Simulation summary

formula, theory, remark, activation energy including any defect formation (along [-111]) [eV], activation energy including any defect formation (along [1-45]) [eV], activation energy in the easiest direction minus the bulk's [eV], "activation energy in the easiest direction minus the bulk's, plus the segregation energy [eV]"
Co diffusion along the Σ7 (321)[-111] symmetric tilt grain boundary in fcc Cu, r²SCAN, this method missed its lab check, 1.09, 1.09, -0.89, -0.91